## amorphous In-Ga-Zn oxide (In:Ga:Zn = 3:1:1), O atom (bonded to 2 In and 2 Ga; 3.09 Å from the defect) at an O vacancy holding one H (charge +1; as H on metal; the missing O was bonded to 3 In; nearest metals In at 2.0 Å, In at 2.1 Å, In at 2.3 Å, Zn at 2.8 Å and Ga at 3.3 Å)
LAK on r²SCAN geometries results
remark: such values missed their lab check; a learned potential made the glass; includes a lasting rearrangement of the glass
¹⁷O quadrupole coupling constant (C_Q): -1.72 MHz

## amorphous ternary oxide containing indium and gallium in a mole ratio of 1 to 5, O atom (bonded to 3 Ga at 1.82 to 1.93 Å), no defects, quench #8
r²SCAN with semicore states results
remark: such values missed their lab check; a learned potential made the glass
¹⁷O quadrupole coupling constant (C_Q): 5.64 MHz

## a-In–Ga–Zn–O with cation ratio In:Ga:Zn = 1:4:1, O atom (bonded to 2 In and 1 Ga; 3.02 Å from the defect) at an O vacancy holding one H (charge +1; as H on metal; the missing O was bonded to 3 Ga; nearest metals Ga at 1.8 Å, Ga at 2.0 Å, Ga at 2.5 Å, Ga at 3.4 Å and In at 3.6 Å)
r²SCAN results
remark: such values missed their lab check; a learned potential made the glass
¹⁷O quadrupole coupling constant (C_Q): 5.86 MHz
electric field gradient asymmetry parameter: 0.60

## a-In–Ga–Zn–O with cation ratio In:Ga:Zn = 1:2:1, O atom (bonded to 1 In and 2 Ga at 1.82 to 2.20 Å), no defects, quench #7
r²SCAN with semicore states results
remark: such values missed their lab check; a learned potential made the glass
¹⁷O quadrupole coupling constant (C_Q): 5.66 MHz

## amorphous ternary oxide containing indium and zinc in a mole ratio of 1 to 3, O atom (bonded to 1 In and 3 Zn; 3.16 Å from the defect) at an O vacancy with one H 3.9 Å away (charge -1; as H on metal; the missing O was bonded to 1 In and 3 Zn; the metals nearest to the vacant site are Zn at 1.5 Å, Zn at 1.7 Å, Zn at 1.8 Å, Zn at 2.6 Å and Zn at 2.9 Å)
r²SCAN results
remark: such values missed their lab check; a learned potential made the glass; metals trap two of the electrons, and in HSE06 such forms are almost never as stable as charge +1
¹⁷O quadrupole coupling constant (C_Q): -0.96 MHz
electric field gradient asymmetry parameter: 0.26

## a-In–Ga–Zn–O with cation ratio In:Ga:Zn = 5:1:3, O atom (bonded to 3 In and 1 Ga; to 1 In and 2 Ga without the defect; 2.55 Å from the defect) at interstitial H (charge -1; as H on metal; nearest metals Zn at 1.7 Å, Zn at 1.9 Å, In at 2.3 Å, Ga at 2.4 Å and Zn at 3.1 Å)
LAK on r²SCAN geometries results
remark: such values missed their lab check; a learned potential made the glass; usually not the lowest form at this charge
¹⁷O quadrupole coupling constant (C_Q): 3.07 MHz

## a-In–Ga–Zn–O with cation ratio In:Ga:Zn = 2:3:1, O atom (bonded to 2 In and 1 Ga; 3.35 Å from the defect) at an O vacancy (charge +2; the missing O was bonded to 1 In and 2 Ga; nearest metals Ga at 1.9 Å, Ga at 2.3 Å, In at 2.5 Å, In at 3.0 Å and Ga at 3.2 Å)
LAK on r²SCAN geometries results
remark: such values missed their lab check; a learned potential made the glass
¹⁷O quadrupole coupling constant (C_Q): 3.69 MHz

## amorphous ternary oxide containing indium and gallium in a mole ratio of 3 to 1, O atom (bonded to 4 In at 2.15 to 2.23 Å), no defects, quench #7
LAK on r²SCAN geometries results
remark: such values missed their lab check; a learned potential made the glass
¹⁷O quadrupole coupling constant (C_Q): -2.07 MHz

## amorphous ternary oxide containing indium and zinc in a mole ratio of 1 to 5, O atom (bonded to 1 In and 3 Zn; 3.01 Å from the defect) at an O vacancy holding two H (charge +2; as one H on metal and a hydroxyl; the missing O was bonded to 4 Zn; nearest metals Zn at 1.9 Å, Zn at 2.0 Å, Zn at 2.2 Å, Zn at 2.4 Å and Zn at 2.7 Å)
r²SCAN results
remark: such values missed their lab check; a learned potential made the glass
¹⁷O quadrupole coupling constant (C_Q): 1.06 MHz
electric field gradient asymmetry parameter: 0.40

## amorphous ternary oxide containing gallium and zinc in a mole ratio of 5 to 1, O atom (bonded to 1 Ga and 2 Zn at 1.83 to 1.94 Å), no defects, quench #5
LAK on r²SCAN geometries results
remark: such values missed their lab check; a learned potential made the glass
¹⁷O quadrupole coupling constant (C_Q): 4.28 MHz

## amorphous ternary oxide containing gallium and zinc in a mole ratio of 1 to 2, O atom (bonded to 1 Ga and 3 Zn at 1.87 to 2.18 Å) (the higher in coupling of 2 such), no defects, quench #4
r²SCAN with semicore states results
remark: such values missed their lab check; a learned potential made the glass
¹⁷O quadrupole coupling constant (C_Q): 2.26 MHz

## amorphous ternary oxide containing indium and gallium in a mole ratio of 1 to 2, O atom (bonded to 1 In and 2 Ga at 1.81 to 2.20 Å) (the higher in coupling of 2 such), no defects, quench #6
LAK on r²SCAN geometries results
remark: such values missed their lab check; a learned potential made the glass
¹⁷O quadrupole coupling constant (C_Q): 6.08 MHz

## a-Ga2O3, O atom (neighbours Ga at 1.81 Å (which has 4 O), Ga at 1.82 Å (4 O), Ga at 1.92 Å (3 O); 3.01 Å from the defect) at an O vacancy (charge 0; the missing O was bonded to 3 Ga; nearest metals Ga at 1.6 Å, Ga at 1.6 Å, Ga at 2.7 Å, Ga at 3.1 Å and Ga at 3.6 Å)
r²SCAN results
remark: such values missed their lab check; a learned potential made the glass
¹⁷O quadrupole coupling constant (C_Q): 5.40 MHz
electric field gradient asymmetry parameter: 0.13

## amorphous In-Ga-Zn oxide (In:Ga:Zn = 2:1:2), O atom (bonded to 2 In and 1 Ga at 1.90 to 2.11 Å), defect-free, quenched sample 7
r²SCAN with semicore states results
remark: such values missed their lab check; a learned potential made the glass
¹⁷O quadrupole coupling constant (C_Q): 4.13 MHz

## amorphous In-Ga-Zn oxide (In:Ga:Zn = 5:1:6), O atom (bonded to 2 In and 2 Ga; 3.95 Å from the defect) at an O vacancy (charge 0; the missing O was bonded to 2 In and 2 Zn; nearest metals In at 1.7 Å, Zn at 1.7 Å, In at 2.4 Å, Zn at 2.7 Å and Zn at 3.1 Å)
LAK on r²SCAN geometries results
remark: such values missed their lab check; a learned potential made the glass
¹⁷O quadrupole coupling constant (C_Q): 3.10 MHz

## a-In–Ga–Zn–O with cation ratio In:Ga:Zn = 3:2:1, O atom (bonded to 2 In and 1 Ga; 2.62 Å from the defect) at interstitial H (charge -1; as H on metal; nearest metals In at 1.9 Å, In at 1.9 Å, Zn at 2.3 Å, In at 2.7 Å and Ga at 3.3 Å)
r²SCAN results
remark: such values missed their lab check; a learned potential made the glass; usually not the lowest form at this charge
¹⁷O quadrupole coupling constant (C_Q): 4.28 MHz
electric field gradient asymmetry parameter: 0.88

## amorphous ternary oxide containing gallium and zinc in a mole ratio of 2 to 1, O atom (bonded to 2 Ga and 1 Zn; 2.95 Å from the defect) at an O vacancy holding two H (charge +2; as one H on metal and a hydroxyl; the missing O was bonded to 2 Ga and 1 Zn; nearest metals Zn at 1.7 Å, Ga at 1.8 Å, Ga at 3.1 Å, Ga at 3.3 Å and Ga at 3.3 Å)
r²SCAN results
remark: such values missed their lab check; a learned potential made the glass; includes a lasting rearrangement of the glass
¹⁷O quadrupole coupling constant (C_Q): 5.53 MHz
electric field gradient asymmetry parameter: 0.43

## a-In–Ga–Zn–O with cation ratio In:Ga:Zn = 2:1:3, O atom (bonded to 1 In and 3 Zn at 2.02 to 2.26 Å), no defects, quench #5
r²SCAN with semicore states results
remark: such values missed their lab check; a learned potential made the glass
¹⁷O quadrupole coupling constant (C_Q): 2.53 MHz

## amorphous ternary oxide containing indium and gallium in a mole ratio of 1 to 1, O atom (bonded to 2 In and 2 Ga; to 1 In and 2 Ga without the defect; 3.43 Å from the defect) at interstitial H (charge -1; as a hydroxyl; nearest metals Ga at 2.3 Å, Ga at 2.6 Å, In at 2.6 Å, In at 2.9 Å and Ga at 3.1 Å)
HSE06 on r²SCAN geometries results
remark: such values missed their lab check; a learned potential made the glass; metals trap two of the electrons, and in HSE06 such forms are almost never as stable as charge +1; includes a lasting rearrangement of the glass; the sign means little, as η is near 1
¹⁷O quadrupole coupling constant (C_Q): -4.29 MHz

## amorphous InGaZnO4 cooled from the melt at 3 K/ps, O atom (bonded to 2 In and 1 Zn; 3.33 Å from the defect) at an O vacancy (charge +2; the missing O was bonded to 2 In, 1 Ga and 1 Zn; nearest metals Zn at 2.3 Å, Ga at 2.3 Å, In at 2.4 Å, In at 2.4 Å and Zn at 3.7 Å)
HSE06 on r²SCAN geometries results
remark: such values missed their lab check; a learned potential made the glass
¹⁷O quadrupole coupling constant (C_Q): 4.09 MHz

## amorphous ternary oxide containing gallium and zinc in a mole ratio of 1 to 5, O atom (bonded to 4 Zn; 2.88 Å from the defect) at an O vacancy with one H 2.4 Å away (charge -1; as H on metal; the missing O was bonded to 4 Zn; the metals nearest to the vacant site are Zn at 1.6 Å, Zn at 1.6 Å, Zn at 1.8 Å, Zn at 2.3 Å and Zn at 3.2 Å)
r²SCAN results
remark: such values missed their lab check; a learned potential made the glass; the structure isn't a minimum in HSE06; it may ionize in a larger cell; metals trap two of the electrons, and in HSE06 such forms are almost never as stable as charge +1
¹⁷O quadrupole coupling constant (C_Q): -2.07 MHz
electric field gradient asymmetry parameter: 0.76

## amorphous In-Ga-Zn oxide (In:Ga:Zn = 1:3:6), O atom (bonded to 1 In and 3 Zn; 2.82 Å from the defect) at interstitial H (charge +1; as a hydroxyl; nearest metals Zn at 2.4 Å, Zn at 2.4 Å, Zn at 2.6 Å, Ga at 2.8 Å and Zn at 2.8 Å)
r²SCAN results
remark: such values missed their lab check; a learned potential made the glass; includes a lasting rearrangement of the glass
¹⁷O quadrupole coupling constant (C_Q): -2.34 MHz
electric field gradient asymmetry parameter: 0.58

## amorphous ternary oxide containing indium and zinc in a mole ratio of 5 to 1, O atom (bonded to 4 In at 2.10 to 2.42 Å), no defects, quench #5
LAK on r²SCAN geometries results
remark: such values missed their lab check; a learned potential made the glass
¹⁷O quadrupole coupling constant (C_Q): 2.32 MHz

## a-In–Ga–Zn–O with cation ratio In:Ga:Zn = 1:3:2, O atom (bonded to 1 In, 1 Ga and 2 Zn; 3.08 Å from the defect) at an O vacancy (charge +2; the missing O was bonded to 2 In and 1 Ga; nearest metals In at 2.2 Å, Ga at 2.8 Å, In at 3.0 Å, Zn at 3.2 Å and Ga at 3.3 Å)
r²SCAN results
remark: such values missed their lab check; a learned potential made the glass
¹⁷O quadrupole coupling constant (C_Q): 3.55 MHz
electric field gradient asymmetry parameter: 0.75